First-principles data

Crystal & Functional & Remark & Valence offset (film less substrate) [eV] & Conduction offset (film less substrate) [eV] \\
\hline
hexagonal Na3As(10-10)/cubic HfO2(110) interface & r2SCAN+rVV10 with HSE06 band edges & - & 3.04 & -1.68 \\
perovskite LaLuO3(100)/orthorhombic Sb2Se3(100) interface & r2SCAN+rVV10 with HSE06 band edges & - & -1.52 & 3.69 \\
rhombohedral Ga3PO7(11-20)/trigonal Tm2O2S(0001) interface & r2SCAN+rVV10 with HSE06 band edges & 4f levels left out & -2.09 & -0.76 \\
R-3m BaNiF6(11-20) on F-43m AlSb(100) & r2SCAN+rVV10 with HSE06 band edges & - & -3.58 & -1.15 \\
hexagonal MoS2(0001)/cubic GaSb(111)A interface & r2SCAN+rVV10 with HSE06 band edges & - & -1.00 & -0.17 \\
Fd-3m Ge(100) on R-3m NaInSe2(10-14) & r2SCAN+rVV10 with HSE06 band edges & - & 1.79 & 0.68 \\
tetragonal AgTaF6(110)/cubic PbTiO3(110) interface & r2SCAN+rVV10 with HSE06 band edges & - & -0.84 & 1.65 \\
orthorhombic SrGd2O4(001)/spinel ZnAl2S4(110) interface & r2SCAN+rVV10 with HSE06 band edges & 4f levels left out & -0.58 & 1.09 \\